First-principles data

## clean CoSi2(111) surface with Si–Co–Si trilayer termination, Si atom (in C6H18N3Si; bonded to 3 N, and to Co of the surface) of reacted SiH(NMe2)3 (split into C6H18N3Si (on Co and Si) and H (on Co)), coverage 0.91 per nm²
r2SCAN ΔSCF on r2SCAN+rVV10 geometries results
remark: its lab check passed, but had no case like this; other products may be lower
Si 2p3/2 binding energy (referenced to the Fermi level, calibrated to one measured line): 101.35 eV
XPS chemical shift of Si 2p3/2 from the substrate component: 1.96 eV
initial-state term of ΔEB(Si 2p3/2) relative to the substrate line: 1.23 eV
final-state (screening) contribution to the Si 2p3/2 binding energy shift from the substrate line: 0.73 eV

## monoclinic zirconium oxide, (H_i–V_O) defect complex, charge -2, spin 1/2, on the O site with 4 Zr at a mean 2.21 Å, about C1 symmetry, nucleus: H with 2 Zr at 1.98 to 2.07 Å and 1 O at 2.27 Å, part of the defect, 3.49 Å from the atom with the most spin
DD-PBE0 on HSE06 geometries results
isotropic component of the ¹H hyperfine tensor: 3.38 MHz
axial component b of the ¹H hyperfine tensor (with A∥ = a + 2b): 1.77 MHz
Voronoi atomic spin population ρ: 0.018 electrons

## α-cristobalite SiO2(101) with 4.9 single silanols per nm², etch step (*NH)(*O)2SiF + H2O(g) → (*NH)(*O)SiF(OH) + *OH (H2O breaking the Si-O back bond; NH in place of one of the site's O neighbours), 1.63 nm² cell
rev-vdW-DF2//r2SCAN+rVV10 results
remark: not checked against measurements
energy of adsorption before reaction (negative = favourable): -0.64 eV
product energy relative to the separated reactants: -0.02 eV
reaction energy from separated reactants to product at the most favorable site found: -0.11 eV

## an interstitial O2 molecule in amorphous InGaZnO4 (cooled at 270 K/ps), mean over sites beside voids, Fermi level at the conduction band minimum, against O2 gas
HISS results
remark: a learned potential made the glass; not checked against measurements, and a related check on crystals missed; without dispersion
formation energy in charge state 0: 0.69 eV
formation energy in charge state -1: -0.56 eV
formation energy in charge state -2: -1.33 eV

## gas-phase dissociative electron attachment e⁻ + SiMe3(NiPr2) → SiMe2(NiPr2) + CH3⁻
r2SCAN-D4//ωB97X-D3(BJ) results
remark: not checked against measurements
0 K thermochemical threshold energy: 3.64 eV

## W((CH3)3CN)2(N(CH3)2) adsorbed on W(110)
rev-vdW-DF2 results
net adsorbate charge (Bader partitioning of the electron density): -0.77 e
ΔΦ_ads at an area of 1.78 nm² per adsorbate: -1.03 eV
highest harmonic wavenumber of the adsorbate: 3022 cm^-1

## C (carbon) in #227, B_C, charge -1, no free-carrier scattering, 1e20 defects/cm³
r2SCAN + T-matrix and Boltzmann transport results
remark: this method missed its lab check on dopants that give free carriers
phonon thermal conductivity at 200 K: 4410 W/(m K)
phonon thermal conductivity at 400 K: 1430 W/(m K)
phonon thermal conductivity at 600 K: 920 W/(m K)

## a-In–Ga–Zn–O with cation ratio In:Ga:Zn = 3:1:2, In atom (bonded to 6 O at 2.12 to 2.30 Å), defect-free, quenched sample 4
LAK on r2SCAN geometries results
remark: such values missed their lab check, which had only other elements; a learned potential made the glass
¹¹⁵In C_Q: -75 MHz

## gaseous ScH(NHMe)2, name: hydridobis(methylamido)scandium
ωB97M-V without VV10//ωB97X-D3(BJ) results
remark: not checked against measurements
mean electronic polarisability at zero frequency: 12.8 Å³

## zircon-type hafnium orthosilicate, P_Hf, with the pure elements as reservoirs
hybrid DFT (HSE06) results
remark: a hybrid suits this metal reservoir poorly; not checked against measurements
defect formation energy with EF halfway between the VBM and CBM: 9.91 eV
stable charge state q at midgap EF: -1 e
formation energy E_f of the defect with charge +1 for a Fermi level at the top of the valence band: 7.91 eV
formation energy E_f of the defect with charge -1 for a Fermi level at the top of the valence band: 13.52 eV
formation energy E_f of the defect with charge -2 for a Fermi level at the top of the valence band: 19.79 eV
formation energy E_f of the defect with charge -3 for a Fermi level at the top of the valence band: 26.19 eV

## a vacancy of Mo in free-standing monolayer 2H-MoSe2
rev-vdW-DF2 results
most stable charge state for EF at midgap: 0.00 e

## one N atom on free-standing pristine monolayer 1H-MoS2
HSE06-D3(BJ) on r2SCAN+rVV10 geometries results
remark: r2SCAN+rVV10 missed the one such barrier measured; bonds of the sheet break open; partly strain, at r2SCAN+rVV10's lattice constant
energy of the membrane-crossing transition state relative to the separated atom and sheet: 0.18 eV
energy relative to ½ N2 (at the transition state for passing through): 5.05 eV

## the reaction CF3C(O)2CHC(CF3)O* → CHC(CF3)O* + CF3C(O)O* on Ir(211)
harmonic transition-state theory on optB88-vdW//rev-vdW-DF2 results
remark: the same calculation in rev-vdW-DF2 missed its lab check on barriers
lg(k_fwd/s⁻¹) at 200 °C: 9.2
lg(k_fwd/s⁻¹) at 300 °C: 9.9
lg(k_fwd/s⁻¹) at 400 °C: 10.4
log10 of the backward rate constant in site⁻¹ s⁻¹ at 300 °C and unit coverages: -3.1

## bare Mo(110) slab, Mo(CO)6 adsorbed on a full inhibitor layer of pyrrole (bound by pyrrole → C4H4N* + ½ H2; 4.6 per nm²), less one molecule per cell,, 1.54 nm² cell, gas at 10 Pa
transition-state theory on optB88-vdW//r2SCAN+rVV10 results
remark: not checked against measurements; with estimated vibrations
log10 θeq of the intact molecule at 250 °C, neglecting reactions: -9.9

## α-Al2O3 in R-3c, Y on Al's site next to interstitial H, charge -1, C3 symmetry
PBEsol at r2SCAN's lattice results
hydrogen–aluminum bond distance in the defect center: 1.612 angstrom

## Al (aluminum) in #225, decohesion between adjacent (310) planes, cut between atomic planes 0.63 Å apart
DFT (r2SCAN) results
unrelaxed E_sep (opening δ = 1.4 Å): 1.583 J/m²
unrelaxed E_sep (opening δ = 1.9 Å): 1.903 J/m²
unrelaxed E_sep (opening δ = 2.6 Å): 2.176 J/m²
unrelaxed E_sep (opening δ = 3.6 Å): 2.354 J/m²
unrelaxed cleavage energy at full separation: 2.429 J/m²